First-principles data

## clean Si(001)-2×1 with +3.0% in-plane biaxial strain, reaction Te (adatom) + Si (top layer) → Te (top layer) + Si (adatom) (an adatom's exchange into the top layer), 2.51 nm² cell
RPBE//r2SCAN+rVV10 results
remark: not checked against measurements; a bare dimer is flat rather than buckled in some state; its electronic state is in doubt; on this stretched face a flat dimer may be lower
forward barrier, highest climb from a minimum to a saddle point: 2.08 eV

## gallium zinc oxide (amorphous, 5 Ga per 1 Zn), O atom (bonded to 2 Ga and 1 Zn; 3.93 Å from the defect) at interstitial H (charge -1; as a hydroxyl; nearest metals Ga at 2.5 Å, Zn at 2.6 Å, Ga at 2.7 Å, Zn at 2.8 Å and Ga at 3.0 Å)
DFT (r2SCAN) results
remark: such values missed their lab check; a learned potential made the glass; metals trap two of the electrons
¹⁷O quadrupolar coupling constant C_Q: 3.94 MHz
electric field gradient asymmetry parameter: 0.85

## reaction Mo((CH3)3CN)2Cl2* + B* → Mo((CH3)3CN)2Cl* + BCl* on Mo(110) precovered with 24.0 B per nm², 1.75 nm² cell
RPBE//rev-vdW-DF2 results
remark: an adsorbed state may be short-lived; the barrier may be far too high, as the path may not begin at the reactant's lowest pose; the search may have missed a lower arrangement of the layer
barrier height from the separately adsorbed reactants: 1.58 eV

## HfZrO4 [Pc, monoclinic], pair made of an Al substitutional on Hf and a W substitutional on Hf, polar orthorhombic phase, Hf and Zr in alternate (001) planes, charge -1, spin 1, about C1 symmetry, nucleus: Zr with 7 O at 2.02 to 2.34 Å, 3.41 Å from the atom with the most spin
r2SCAN on HSE06 geometries results
remark: hardly checked against measurements for such a metal; the isotropic part lacks core polarization; in a test radical the isotropic part was over 25% off the all-electron value
Zr-91 spin-dipolar hyperfine constant A_dip (A∥ = A_iso + 2A_dip): 0.23 MHz